Computed values

Task: estimate the transition-state theory on optB88-vdW//r2SCAN+rVV10 result for the reaction Ge-H* + aniline → Ge-NHPh* + H2 on 2×1 reconstruction of the Si0.5Ge0.5 (100) surface terminated with one hydrogen per dimerized atom (surface cell area 1.22 nm², p = 10 Pa) (remark: r2SCAN+rVV10 missed its lab check on sticking probabilities; from a constrained structure, not a true saddle; one random arrangement of the alloy; with estimated vibrations).
Answer: log10[k(250 °C)/s⁻¹] for the adsorbed precursor state reacting -6.7

Task: estimate the HSE06 on r2SCAN+rVV10 geometries result for La-substituted Al0.75Sc0.25N in the zinc blende structure, with a La cation site fraction of 2.08% (σ = 0, single SQS configuration, Al35Sc12LaN48) (remark: not checked against measurements).
Answer: relative energy with respect to the wurtzite phase 113.2 meV per formula unit

Task: estimate the r2SCAN result for Ca-substituted Pbca ZrO2 (3.12% of cation sites) carrying both compensating (1.56%) and uncompensated (1.56%) vacancies on the O sublattice (σ = 0, single SQS configuration, Zr31CaO62) (remark: not checked against measurements).
Answer: short lattice constant of the pseudocubic cell 5.048 Å, intermediate pseudocubic lattice parameter 5.112 Å and length of the longest pseudocubic cell edge 5.269 Å

Q: What does rev-vdW-DF2//r2SCAN+rVV10 give for SiH2(NEt2)2 adsorbed on hydroxylated α-Al2O3(0001), with 15.3 bridging OH per nm² (molecular adsorbate, areal density 0.73 nm⁻²) (remark: not checked against measurements)?
A: The Ead (negative values indicate attraction to the surface) is -0.73 eV.